First-principles data

Within r2SCAN+rVV10 with HSE06 band edges, Fm-3m Mg2Ge(110) on Fd-3m Ge(110), fit 3 is found to have a barrier height for holes going from Mg2Ge to Ge of -0.323 eV and a barrier height for electrons going from Ge to Mg2Ge of -0.573 eV.
Experiment gives the interface of SrTiO3 with BaTiO3 a valence band offset of 0 eV (in size). Amm2 BaTiO3(100) on Pm-3m SrTiO3(110), fit 4 was studied in r2SCAN+rVV10 with HSE06 band edges, where its barrier height for holes going from BaTiO3 to SrTiO3 equals 0.203 eV and its barrier height for electrons going from SrTiO3 to BaTiO3 equals 0.383 eV.
TiSi2(111) (Fddd) on Cu(110) (Fm-3m), coincidence cell 4 was studied in r2SCAN+rVV10, where its ideal work of separation equals 2.80 J m-2, its shortest nearest-neighbor distance across the interface equals 2.22 angstrom and its contact potential difference V_CPD equals 0.0390 eV.
Within a learned potential, on a structure that it relaxed and DFT didn't, CrB-type TaB (partner: MgO(001)) is found to have a work of adhesion W_ad with MgO(001) from a machine-learning potential (structure relaxed with that potential, not DFT) of 1.40 J m-2, a wetting ratio W_ad/2γ with MgO(001) (ML potential at its own optimized geometry, not DFT-optimized) of 0.15 and an interfacial energy with MgO(001) from a machine-learning potential (structure relaxed with the potential, not DFT) of 4.40 J m-2.
Within r²SCAN, cubic double perovskite Sr2AlSbO6 is found to have a calculated bandgap of 3.1 eV.
a vertical WSeTe/Mo0.5W0.5Se2 heterostructure of monolayers was studied in HSE06 with r2SCAN's spin-orbit shift, where its calculated band gap E_g of Mo0.5W0.5Se2 equals 1.76 eV and its calculated band gap E_g of WSeTe equals 1.49 eV.
La2O2Se(01-11) (P-3m1) on CuGaS2(101) (I-42d) was studied in r2SCAN+rVV10, where its ideal work of separation equals 0.568 J m-2, its shortest nearest-neighbor distance across the interface equals 1.95 angstrom and its interfacial dipole shift equals -0.750 eV.
Within r2SCAN+rVV10, Au(111) (Fm-3m) on Ba3SiO5(112) (I4/mcm) is found to have a shortest nearest-neighbor distance across the interface of 3.15 angstrom and an interfacial dipole shift of 2.60 eV.
Within r2SCAN+rVV10 with HSE06 band edges, an Al(100) (Fm-3m) contact on NaCl(100) (Fm-3m) (remark: this method failed a lab check: a barrier's change between two metals on one substrate) is found to have an electron Schottky barrier of 2.70 eV and a hole Schottky barrier of 3.98 eV.
a vertical WSeTe/PbFI heterostructure of monolayers was studied in r2SCAN+rVV10 with HSE06 band edges (remark: this method failed a lab check: barrier for holes), where its barrier height for holes going from PbFI to WSeTe equals -2.31 eV.
Within r2SCAN+rVV10, AuBr(001) (P4_2/ncm) on Rb2HgO2(001) (I4/mmm) is found to have an ideal work of separation of 0.375 J m-2, a shortest nearest-neighbor distance across the interface of 2.85 angstrom and an interfacial dipole shift of 1.28 eV.
Sb(01-15) (R-3m) on SrCaSi(001) (Pnma) was studied in r2SCAN+rVV10, where its shortest nearest-neighbor distance across the interface equals 2.59 angstrom and its interfacial dipole shift equals 1.85 eV.
a vertical ZrS3/WSeS heterostructure of monolayers was studied in HSE06 with r2SCAN's spin-orbit shift, where its calculated band gap E_g of WSeS equals 1.90 eV and its calculated band gap E_g of ZrS3 equals 2.01 eV.
InNbO4(11-1) (P2/c) on CdSe(10-10) (P6_3mc) was studied in r2SCAN+rVV10, where its ideal work of separation equals 0.564 J m-2, its shortest nearest-neighbor distance across the interface equals 2.26 angstrom and its interfacial dipole shift equals 0.139 eV.
Pb(100) (Fm-3m) on SiO2(001) (I-42d) was studied in r2SCAN+rVV10, where its shortest nearest-neighbor distance across the interface equals 2.41 angstrom.
TiAl3(112) (I4/mmm) on ZnSiN2(010) (Pna2_1) was studied in r2SCAN+rVV10 (remark: this method failed a lab check: work of separation), where its ideal work of separation equals 2.54 J m-2.
Within r2SCAN+rVV10, the PtTe2–1L-GaTe interface is found to have a work per unit area to rigidly separate the interface of 0.292 J m-2, an interlayer distance of 3.35 angstrom, a contact work function of 4.41 eV and an E_vac(with sheet) − E_vac(without sheet) of -0.0843 eV.
Within r2SCAN+rVV10, Ag3Sn(001) (Pmmn) on TeO2(101) (P4_12_12) is found to have a shortest nearest-neighbor distance across the interface of 2.16 angstrom and an interfacial dipole shift of 0.0426 eV.
ZrFe4Si2 (Pnnm) was studied in r²SCAN, where its shear modulus G equals 75 GPa and its elastic modulus (E) equals 193 GPa.
Within r2SCAN+rVV10 with HSE06 band edges, the Pd(110)–1L-BiOCl interface (remark: this method failed a lab check: a barrier's change between two contacts, against spectra) is found to have a hole Schottky barrier of 3.44 eV.
Within r2SCAN+rVV10, Fd-3m HfMo2(110) on Pbam Bi2Al4O9(001) (remark: this method failed a lab check: work of separation) is found to have an ideal work of separation of 2.71 J m-2.
I4/mmm In(101) on Fm-3m Co2FeGa(100) was studied in r2SCAN+rVV10, where its ideal work of separation equals 2.79 J m-2, its shortest nearest-neighbor distance across the interface equals 2.57 angstrom and its contact potential difference V_CPD equals -0.190 eV.
Fm-3m Cu(100) on Fm-3m MgS(100) was studied in r2SCAN+rVV10, where its shortest nearest-neighbor distance across the interface equals 2.59 angstrom and its interfacial dipole shift equals 1.44 eV.
a ScAl3(110) (Pm-3m) contact on ZnSe(110) (F-43m) was studied in r2SCAN+rVV10 with HSE06 band edges (remark: this method failed a lab check: a barrier's change between two metals on one substrate), where its electron Schottky barrier equals 0.860 eV and its hole Schottky barrier equals 1.48 eV.
Within r2SCAN+rVV10, YSi2(10-10) (P6/mmm) on Ba2MgWO6(100) (Fm-3m) is found to have a shortest nearest-neighbor distance across the interface of 1.79 angstrom and an interfacial dipole shift of 0.722 eV.
ZnSnAs2(110) (I-42d) on P2O5(100) (Pnma) was studied in r2SCAN+rVV10, where its ideal work of separation equals 0.121 J m-2, its shortest nearest-neighbor distance across the interface equals 2.48 angstrom and its interfacial dipole shift equals 0.121 eV.
Fm-3m Co(110) on Pm-3m SrZrO3(100), fit 3 was studied in r2SCAN+rVV10 (remark: this method failed a lab check: work of separation), where its ideal work of separation equals 1.78 J m-2.
a RuAs2(001) (Pnnm)/Cs2O(0001) (R-3m) stack was studied in r2SCAN+rVV10 with HSE06 band edges, where its barrier height for holes going from RuAs2 to Cs2O equals -0.115 eV and its barrier height for electrons going from Cs2O to RuAs2 equals -1.38 eV.
a NbP(001) (I4_1md) contact on AgGaSe2(110) (I-42d) was studied in r2SCAN+rVV10 with HSE06 band edges (remark: this method failed a lab check: a barrier's change between two metals on one substrate), where its electron Schottky barrier equals 0.490 eV and its hole Schottky barrier equals 0.899 eV.
Within r2SCAN+rVV10, Fm-3m Ir(111) on P4/mmm FePd(101) is found to have an ideal work of separation of 4.81 J m-2, a shortest nearest-neighbor distance across the interface of 2.63 angstrom and a contact potential difference V_CPD of 0.929 eV.
PtTe(0001) (R-3m) on Ga2AsP(100) (P-4m2) [zincblende (110)] was studied in r2SCAN+rVV10 (remark: this method failed a lab check: work of separation), where its ideal work of separation equals 0.336 J m-2.
a ZrGeTe4(010) (Cmc2_1)/TiO2(112) (I4_1/amd) stack was studied in r2SCAN+rVV10 with HSE06 band edges, where its barrier height for holes going from ZrGeTe4 to TiO2 equals 3.26 eV and its barrier height for electrons going from TiO2 to ZrGeTe4 equals 0.304 eV.